NiMoTi6 [#139] by PBEsol → N(E) within ~0.4 eV of E_F 1.368 states/eV per atom
Zn7S4Se3 [Cm], Al substituting for Zn (site 4 of 7), 1 in 14 by OFR2 (remark: doubtful: it includes the strain energy of another functional's geometry) → substitution energy 1.2 eV